compound, space group, case, method, result
V2Co2Zn, P4/mbm, "neutral Zn vacancy, 30-atom cell", DFT (r2SCAN), average displacement of first-nearest-neighbor atoms away from the defect site 0.019 Å; largest displacement of a host atom 0.185 Å
Zr2CuAs4, P-4m2, "neutral Kr interstitial, 28-atom cell, from the pure elements", DFT-PBEsol, formation enthalpy 6.3 eV
Pt7Ni2, -, "film with its surfaces parallel to the (11-20) planes, ≈7-Å-thick layer, film plane {211} in the underlying cubic frame, outermost Pt exchanged for Ir", DFT (LDA), WF 5.6 eV
Ba4GeBr4, "C2/m, no. 12", "(110)-oriented surface, film 13.5 angstroms in thickness", DFT (r2SCAN), IP 2.8 eV
sinoite (Si2N2O), -, "point defect Mn_Si, 1 of 16 replaced", mBEEF, net spin magnetization integrated over the cell 2.999 μ_B; largest local spin magnetic moment μ_spin 2.656 μ_B
YNiZnSi2, I-4m2, "(100) surface, 5.9 Å film", DFT (r2SCAN), WF 4.4 eV
In3N2As, "Cm, no. 8", "point defect V_As^{×} (site 1 of 2), 36-atom supercell, referenced to the pure elements", DFT (r2SCAN), formation enthalpy 1.4 eV
FeCo8Ni3, "P-31m, no. 162", "(10-10)-oriented surface, film 7.4 angstroms in thickness", optB88-vdW, magnetic moment per atom 1.5 Bohr magnetons per atom